Simulation summary

C vacancy near the SiO2/4H-SiC(1-100) interface, 4H-SiC side of interface 2, 0.2 Å deep, O_1Si_3 site | hybrid DFT (HSE06) (remark: one site in one model; one charge is only metastable; the defect moves or rebonds away from this site; includes a wider rearrangement of the stack; this method missed its lab check) | optical transition level for charge -2 → -1 above EV of 4H-SiC 2.87 eV | lattice relaxation energy following the vertical -2 → -1 transition 0.75 eV | ΔQ (-1/-2) 1.8 amu^½ Å